Calculated properties

When an ultrathin sheet of orthorhombic titanium oxybromide (TiOBr) (Pmmn, #59) (thickness of 2 layers) is calculated with r2SCAN+D3(BJ), the average DOS within approximately ±0.2 eV of the Fermi level is 0.515 states/eV per atom.
When the trigonal AuNiSn2(10-10) surface (P-3m1, #164) (10.9-Å-thick slab) is calculated with DFT (PBEsol), the average DOS within approximately ±0.2 eV of the Fermi level is 0.611 states/eV per atom.
We ran DFT (PBEsol) on the monoclinic C3NbTa2(100) surface (C2/m, #12) (6.7-Å-thick slab) and found that its average DOS within approximately ±0.2 eV of the Fermi level is 0.347 states/eV per atom.
We ran AM05 on the orthorhombic Bi2Ca(001) surface (Cmcm, #63) (4.5-Å-thick slab) (remark: doubtful) and found that its average DOS within approximately ±0.2 eV of the Fermi level is 0.836 states/eV per atom.
When the trigonal Al3NbTi2(10-10) surface (P-3m1, #164) (7.8-Å-thick slab) is calculated with DFT (PBEsol), the average DOS within approximately ±0.2 eV of the Fermi level is 0.881 states/eV per atom.
We ran DFT (r2SCAN) on the trigonal Co2Ir(11-20) surface (P-3m1, #164) (5.3-Å-thick slab) and found that its average DOS within approximately ±0.2 eV of the Fermi level is 0.891 states/eV per atom, its spin polarization near EF is -46.24 % and its largest local magnetic moment (spin contribution) is 2.093 μ_B.
When the (100) surface of TaNbC2 (C2/m) (4.4 Å film) is calculated with RPBE, the average DOS within approximately ±0.2 eV of the Fermi level is 0.310 states/eV per atom.
When the trigonal AsCoNiSb(11-20) surface (P3m1, #156) (7.4-Å-thick slab) is calculated with DFT-LDA, the average DOS within approximately ±0.2 eV of the Fermi level is 0.777 states/eV per atom.